Calculated properties

formula; system; theory; remark; result
aminated monoclinic HfO2(001), with 3.8 bridging NH2 and 3.8 bridging OH per nm², then modified (NH2 replaced by Br: 2.8 per nm²); recoil ejection of Br from the surface, kick along the outward normal to the Br atom, which has 2 Br-Hf bonds to the surface and lies 0.15 Å below the highest atom, 1.06 nm² cell at 0 K; RPBE on r²SCAN geometries; not checked against measurements; energy to remove a neutral Br atom to infinity without relaxation 4.40 eV
α-cristobalite SiO2(101) surface with 4.9 single silanol groups per nm²; "band of the Si-O stretch of OH bonded to Si (mixed with the bend of OH bonded to Si; motion of the slab's own bonds; 6 modes per cell) at the reacting site before the step O-H* + SiMe3(NMe2) → O-SiMe3* + HNMe2, 1.6 nm² cell"; r²SCAN+rVV10; such values missed their lab check in r2SCAN+rVV10; "intensity-weighted ⟨ν̃_harm⟩ 916 cm^-1; harmonic freq. (deuterated, H → D) 879 cm^-1"